| Formula | Symmetry | Case | Theory | Remark | Zirconium-91 principal hyperfine coupling (smallest in magnitude) [MHz] | Intermediate-magnitude principal value of the ⁹¹Zr hyperfine tensor [MHz] | A(⁹¹Zr) principal value (largest in magnitude) [MHz] |
|---|---|---|---|---|---|---|---|
| monoclinic ZrO2 | P21/c | vacancy of O next to a vacancy of O, charge -1, spin 1/2, on the O site with 4 Zr at a mean 2.21 Å and the O site with 4 Zr at a mean 2.21 Å, about Ci symmetry, nucleus: Zr with 6 O at 2.05 to 2.29 Å, 3.36 Å from the atom with the most spin, mean of 2 alike | HSE | hardly checked against measurements for such a metal; much of the isotropic part may be the PAW potential's error; the isotropic part is numerically unsure by about 3 MHz; the orbital term is left out, and may be large; the isotropic part lacks core polarization | 9.57 | 17.4 | 21.1 |
| HfZrO4 | Pc | F on O's site next to interstitial H, polar orthorhombic phase, Hf and Zr in alternate (001) planes, charge +1, spin 1/2, on the O site with 1 Hf and 2 Zr at a mean 2.11 Å, about C1 symmetry, nucleus: Zr with 6 O at 2.10 to 2.40 Å and 1 F at 2.20 Å, with the most spin | HSE | hardly checked against measurements for such a metal; this charge is never the stable one; much of the isotropic part may be the PAW potential's error; the isotropic part is numerically unsure by about 3 MHz; the orbital term is left out, and may be large; the isotropic part lacks core polarization | 55.5 | 83.8 | 106 |